Calculated properties

Calculations on Al2SSeTe [P1] (P1 order with 52% unlike pairs) with r²SCAN yield a strong-absorption onset (α = 10 μm⁻¹) of 3.541 eV, a reflectivity at 589 nm of 20.24 %, a real part of the complex refractive index at 589 nm of 2.636, an extinction coefficient κ (λ = 589 nm) of 0.000, a real part of the complex refractive index at 193 nm of 2.124 and an extinction coefficient κ (λ = 193 nm) of 2.057.
With HSE06, we obtain for NaBrF2 [R-3m] (-3.6% biaxial strain in the (0001) plane) a strong-absorption onset (α = 10 μm⁻¹) of 6.688 eV, a reflectivity at 589 nm of 4.978 %, a real part of the complex refractive index at 589 nm of 1.574 and an extinction coefficient κ (λ = 589 nm) of 0.000.
With DD-PBE0, we obtain for CuPN2 [I-42d] (-2.4% uniaxial strain along [001]) a strong-absorption onset (α = 10 μm⁻¹) of 4.556 eV, a reflectivity at 589 nm of 16.11 %, a real part of the complex refractive index at 589 nm of 2.341, an extinction coefficient κ (λ = 589 nm) of 0.000, a real part of the complex refractive index at 193 nm of 2.550 and an extinction coefficient κ (λ = 193 nm) of 0.924.
With mTASK, we obtain for ScB4N5 [Imm2] a strong-absorption onset (α = 10 μm⁻¹) of 4.840 eV, a reflectivity at 589 nm of 15.68 %, a real part of the complex refractive index at 589 nm of 2.308, an extinction coefficient κ (λ = 589 nm) of 0.072, a real part of the complex refractive index at 193 nm of 2.856 and an extinction coefficient κ (λ = 193 nm) of 0.555.
Calculations on skippenite (Bi2Se2Te) (+3.6% uniaxial strain along [0001], other dimensions held) with LDA yield a strong-absorption onset (α = 10 μm⁻¹) of 1.247 eV, a reflectivity at 589 nm of 60.09 %, a real part of the complex refractive index at 589 nm of 5.383, an extinction coefficient κ (λ = 589 nm) of 3.635, a real part of the complex refractive index at 193 nm of 1.004 and an extinction coefficient κ (λ = 193 nm) of 1.159.
With r²SCAN, we obtain for YGaCO [P6_3mc] a strong-absorption onset (α = 10 μm⁻¹) of 3.245 eV, a reflectivity at 589 nm of 24.02 %, a real part of the complex refractive index at 589 nm of 2.922, an extinction coefficient κ (λ = 589 nm) of 0.000, a real part of the complex refractive index at 193 nm of 2.621 and an extinction coefficient κ (λ = 193 nm) of 1.629.
Calculations on CsKTeF6 [P312] (+2.4% shear strain between [0001] and [11-20]) with PBEsol yield a strong-absorption onset (α = 10 μm⁻¹) of 4.297 eV, a reflectivity at 589 nm of 5.592 %, a real part of the complex refractive index at 589 nm of 1.619, an extinction coefficient κ (λ = 589 nm) of 0.000, a real part of the complex refractive index at 193 nm of 1.638 and an extinction coefficient κ (λ = 193 nm) of 0.001.
Calculations on InAl3S4 [P6_3mc] with r2SCAN+D3(BJ) yield a strong-absorption onset (α = 10 μm⁻¹) of 3.073 eV, a reflectivity at 589 nm of 20.89 %, a real part of the complex refractive index at 589 nm of 2.684, an extinction coefficient κ (λ = 589 nm) of 0.000, a real part of the complex refractive index at 193 nm of 2.647 and an extinction coefficient κ (λ = 193 nm) of 1.862.
With evGW0@r2SCAN, we obtain for MgSe [I-43m] a strong-absorption onset (α = 10 μm⁻¹) of 5.765 eV, a reflectivity at 589 nm of 8.725 %, a real part of the complex refractive index at 589 nm of 1.838, an extinction coefficient κ (λ = 589 nm) of 0.000, a real part of the complex refractive index at 193 nm of 2.779 and an extinction coefficient κ (λ = 193 nm) of 0.418. In experiments on MgSe (rock salt, Fm-3m), the refractive index is 2.44 (at 589 nm).
Calculations on chalcopyrite CuGaSe2 [I-42d] (+0.8% biaxial strain in the (110) plane) with r²SCAN yield a strong-absorption onset (α = 10 μm⁻¹) of 1.808 eV, a reflectivity at 589 nm of 34.76 %, a real part of the complex refractive index at 589 nm of 3.458, an extinction coefficient κ (λ = 589 nm) of 1.152, a real part of the complex refractive index at 193 nm of 2.055 and an extinction coefficient κ (λ = 193 nm) of 1.873. As measured, unstrained CuGaSe2 (I-42d) has a refractive index of 2.97 (single crystal, at 810 nm, at 1.53 eV).
Calculations on CaTiP2O8 [C2/m] (+3.6% biaxial strain in the (100) plane) with PBEsol yield a strong-absorption onset (α = 10 μm⁻¹) of 3.049 eV, a reflectivity at 589 nm of 13.34 %, a real part of the complex refractive index at 589 nm of 2.151, an extinction coefficient κ (λ = 589 nm) of 0.000, a real part of the complex refractive index at 193 nm of 1.878 and an extinction coefficient κ (λ = 193 nm) of 0.485.
With PBEsol, we obtain for Y2Ga4ScAlN8 [Amm2] (-2% uniaxial strain along [001]) a strong-absorption onset (α = 10 μm⁻¹) of 3.155 eV, a reflectivity at 589 nm of 24.17 %, a real part of the complex refractive index at 589 nm of 2.932, an extinction coefficient κ (λ = 589 nm) of 0.079, a real part of the complex refractive index at 193 nm of 2.057 and an extinction coefficient κ (λ = 193 nm) of 1.966.
Calculations on CdPb3SSe3 [Immm] (Imm2 order with 42% unlike pairs) with HSE06 yield a strong-absorption onset (α = 10 μm⁻¹) of 1.948 eV, a reflectivity at 589 nm of 44.81 %, a real part of the complex refractive index at 589 nm of 4.901, an extinction coefficient κ (λ = 589 nm) of 0.837, a real part of the complex refractive index at 193 nm of 0.900 and an extinction coefficient κ (λ = 193 nm) of 1.490.
Calculations on YGeTaO6 [P312] (-2% biaxial strain in the (0001) plane) with r²SCAN yield a strong-absorption onset (α = 10 μm⁻¹) of 4.902 eV, a reflectivity at 589 nm of 12.40 %, a real part of the complex refractive index at 589 nm of 2.087, an extinction coefficient κ (λ = 589 nm) of 0.000, a real part of the complex refractive index at 193 nm of 2.067 and an extinction coefficient κ (λ = 193 nm) of 0.770.
Calculations on SnZnGe2O6 [R3] with rev-vdW-DF2 yield a strong-absorption onset (α = 10 μm⁻¹) of 3.254 eV, a reflectivity at 589 nm of 15.12 %, a real part of the complex refractive index at 589 nm of 2.272, an extinction coefficient κ (λ = 589 nm) of 0.000, a real part of the complex refractive index at 193 nm of 1.770 and an extinction coefficient κ (λ = 193 nm) of 0.998.
Calculations on NaScW2O8 [P-3m1] (on the lattice of NaAlW2O8) with DD-r2SCANH yield a strong-absorption onset (α = 10 μm⁻¹) of 7.403 eV, a reflectivity at 589 nm of 8.591 %, a real part of the complex refractive index at 589 nm of 1.829, an extinction coefficient κ (λ = 589 nm) of 0.000, a real part of the complex refractive index at 193 nm of 2.178 and an extinction coefficient κ (λ = 193 nm) of 0.000.
Calculations on CaAg2S2 [P-3m1] (at 20 GPa) with r²SCAN yield a strong-absorption onset (α = 10 μm⁻¹) of 3.504 eV, a reflectivity at 589 nm of 24.25 %, a real part of the complex refractive index at 589 nm of 2.928, an extinction coefficient κ (λ = 589 nm) of 0.179, a real part of the complex refractive index at 193 nm of 2.074 and an extinction coefficient κ (λ = 193 nm) of 1.788.
With DD-r2SCANH, we obtain for ZnIn2SnO6 [R3] a strong-absorption onset (α = 10 μm⁻¹) of 4.813 eV, a reflectivity at 589 nm of 9.926 %, a real part of the complex refractive index at 589 nm of 1.920, an extinction coefficient κ (λ = 589 nm) of 0.000, a real part of the complex refractive index at 193 nm of 2.135 and an extinction coefficient κ (λ = 193 nm) of 0.370.
Calculations on AlBiO3 [C2/m] (+1% biaxial strain in the (001) plane) with HSE06 yield a strong-absorption onset (α = 10 μm⁻¹) of 4.337 eV, a reflectivity at 589 nm of 14.58 %, a real part of the complex refractive index at 589 nm of 2.235, an extinction coefficient κ (λ = 589 nm) of 0.000, a real part of the complex refractive index at 193 nm of 2.639 and an extinction coefficient κ (λ = 193 nm) of 1.353.
Calculations on Ca2MgMoO6 [P-1] (on the lattice of Sr2MgMoO6) with PBE0 yield a strong-absorption onset (α = 10 μm⁻¹) of 4.821 eV, a reflectivity at 589 nm of 12.81 %, a real part of the complex refractive index at 589 nm of 2.115, an extinction coefficient κ (λ = 589 nm) of 0.000, a real part of the complex refractive index at 193 nm of 1.522 and an extinction coefficient κ (λ = 193 nm) of 1.014.
With BLYP, we obtain for SnPb3SSe3 [I4mm] a strong-absorption onset (α = 10 μm⁻¹) of 1.417 eV, a reflectivity at 589 nm of 52.12 %, a real part of the complex refractive index at 589 nm of 5.335, an extinction coefficient κ (λ = 589 nm) of 2.107, a real part of the complex refractive index at 193 nm of 0.557 and an extinction coefficient κ (λ = 193 nm) of 1.389.
Calculations on HfSi3C4 [Amm2] (Amm2 order) with M06-HF yield a strong-absorption onset (α = 10 μm⁻¹) of 7.592 eV, a reflectivity at 589 nm of 15.82 %, a real part of the complex refractive index at 589 nm of 2.321, an extinction coefficient κ (λ = 589 nm) of 0.000, a real part of the complex refractive index at 193 nm of 2.732 and an extinction coefficient κ (λ = 193 nm) of 0.000.
With DSH, we obtain for Pb2HgO2Cl2 [C2/m] (-1.2% biaxial strain in the (010) plane) a strong-absorption onset (α = 10 μm⁻¹) of 4.581 eV, a reflectivity at 589 nm of 14.19 %, a real part of the complex refractive index at 589 nm of 2.209, an extinction coefficient κ (λ = 589 nm) of 0.000, a real part of the complex refractive index at 193 nm of 2.586 and an extinction coefficient κ (λ = 193 nm) of 1.315.
Calculations on InGa4AlN6 [P3] (-1.5% uniaxial strain along [0001]) with PBEsol yield a strong-absorption onset (α = 10 μm⁻¹) of 3.434 eV, a reflectivity at 589 nm of 21.29 %, a real part of the complex refractive index at 589 nm of 2.683, an extinction coefficient κ (λ = 589 nm) of 0.265, a real part of the complex refractive index at 193 nm of 2.621 and an extinction coefficient κ (λ = 193 nm) of 1.428.